{"formula": "Na3HTe", "sg": "P63/mmc", "xc": "r²SCAN's bands fitted to HSE06's (with spin-orbit coupling)", "HSE06 band gap of the underlying bands, including spin–orbit coupling [eV]": 3.26}
{"formula": "CdZnSb2", "sg": "Pca21", "xc": "r²SCAN's bands fitted to HSE06's (with spin-orbit coupling)", "HSE06 band gap of the underlying bands, including spin–orbit coupling [eV]": 0.56}
{"formula": "Sn3Te2Se", "sg": "Pnma", "case": "temperature: 900, bands: hse06, carriers: electrons, doping: 19", "xc": "r²SCAN's bands fitted to HSE06's (with spin-orbit coupling)", "HSE06 band gap of the underlying bands, including spin–orbit coupling [eV]": 0.39}
{"formula": "AgBiTeSe", "sg": "R3m", "case": "temperature: 300, bands: hse06, carriers: holes, doping: 19", "xc": "r²SCAN's bands fitted to HSE06's (with spin-orbit coupling)", "HSE06 band gap of the underlying bands, including spin–orbit coupling [eV]": 0.28}